Simulation summary

Task: estimate the PBE0 result for Ba4CaMnSi8B4O28 [Fmm2].
Answer: formation energy -2.96 eV per atom

Task: estimate the r2SCAN+rVV10 result for the Ni₄LaB(10-11) surface [P6/mmm, No. 191] (non-spin-polarized).
Answer: work function 3.47 eV

Q: What does DFT-r2SCAN give for Ru₄Nb₃Mg [Im-3m, No. 229]?
A: The bulk modulus is 231 GPa.

Q: What does DFT-r2SCAN give for Nb3Rh7 [C2/m]?
A: The shear modulus is 123 GPa and the Young's modulus is 319 GPa.